{"formula": "tetragonal Rh5SnGe", "sg": "P4/mmm, no. 123", "xc": "r2SCAN", "plasma energy ħω_p [eV]": 4.44, "square root of the mean-square Fermi velocity [×10⁵ m/s]": 3.85, "figure of merit ρ_0λ [×10⁻¹⁶ Ω m²]": 10.4, "minimum plasma energy ħω_p [eV]": 4.42, "ω_p,max [eV]": 4.45, "resistivity–mean free path product along the best axis [×10⁻¹⁶ Ω m²]": 9.77}
{"formula": "rhombohedral TaBe3", "sg": "R-3m, no. 166", "xc": "r2SCAN", "plasma energy ħω_p [eV]": 3.57, "square root of the mean-square Fermi velocity [×10⁵ m/s]": 4.62, "figure of merit ρ_0λ [×10⁻¹⁶ Ω m²]": 18.8, "minimum plasma energy ħω_p [eV]": 3.21, "ω_p,max [eV]": 3.74, "resistivity–mean free path product along the best axis [×10⁻¹⁶ Ω m²]": 17.5}
{"formula": "rhombohedral MgRh3In3", "sg": "R-3m, no. 166", "xc": "r2SCAN", "plasma energy ħω_p [eV]": 3.86, "square root of the mean-square Fermi velocity [×10⁵ m/s]": 5.28, "figure of merit ρ_0λ [×10⁻¹⁶ Ω m²]": 19.2, "minimum plasma energy ħω_p [eV]": 3.80, "ω_p,max [eV]": 3.97, "resistivity–mean free path product along the best axis [×10⁻¹⁶ Ω m²]": 18.0}
{"formula": "hexagonal Al7C3N3", "sg": "P6_3mc, no. 186", "xc": "r2SCAN", "plasma energy ħω_p [eV]": 1.48, "square root of the mean-square Fermi velocity [×10⁵ m/s]": 3.02, "figure of merit ρ_0λ [×10⁻¹⁶ Ω m²]": 80.1, "minimum plasma energy ħω_p [eV]": 0.12, "ω_p,max [eV]": 1.81, "resistivity–mean free path product along the best axis [×10⁻¹⁶ Ω m²]": 53.5}
{"formula": "hexagonal Ti2PtAuAl2", "sg": "P-6m2, no. 187", "xc": "r2SCAN", "plasma energy ħω_p [eV]": 3.85, "square root of the mean-square Fermi velocity [×10⁵ m/s]": 4.58, "figure of merit ρ_0λ [×10⁻¹⁶ Ω m²]": 16.1, "minimum plasma energy ħω_p [eV]": 3.36, "ω_p,max [eV]": 4.68, "resistivity–mean free path product along the best axis [×10⁻¹⁶ Ω m²]": 11.3}
{"formula": "ErVB4", "sg": "Pbam", "xc": "r2SCAN", "plasma energy ħω_p [eV]": 1.86, "square root of the mean-square Fermi velocity [×10⁵ m/s]": 2.90, "figure of merit ρ_0λ [×10⁻¹⁶ Ω m²]": 44.7, "minimum plasma energy ħω_p [eV]": 1.44, "ω_p,max [eV]": 2.31, "resistivity–mean free path product along the best axis [×10⁻¹⁶ Ω m²]": 32.5}
{"formula": "Sr2Au6Ge3", "sg": "P-62m", "xc": "r2SCAN", "plasma energy ħω_p [eV]": 3.80, "square root of the mean-square Fermi velocity [×10⁵ m/s]": 5.35, "figure of merit ρ_0λ [×10⁻¹⁶ Ω m²]": 20.5, "minimum plasma energy ħω_p [eV]": 3.17, "ω_p,max [eV]": 4.82, "resistivity–mean free path product along the best axis [×10⁻¹⁶ Ω m²]": 13.8}